Simulation summary

[r²SCAN+rVV10] Lu₂ZrSb₂ (lutetium zirconium antimonide) in Pnma, orthorhombic: max. eigenvalue of the ωp tensor = 2.78 eV, intermediate plasma frequency ωp normalized to the smallest ωp = 1.0
[an optimally tuned hybrid (PBE-based)] Pb₂HgBr₆ (lead mercury bromide) in P1̄, triclinic: tuned amount of Fock exchange in the short range = 38.5 %, mean-square spread of the Wannier orbital chosen for optimal tuning = 2.04 Å²
[r²SCAN, averaged at 300 K] CaSc₂O₄ (calcium scandium oxide) in Fd3̄m, cubic: average hole effective mass = 1.88 m_e
[r²SCAN+rVV10] NaSc(SO₄)₂ in R3, rhombohedral (remark: without LO-TO splitting): highest phonon wavenumber at q = 0 (without LO–TO splitting) = 1327 1/cm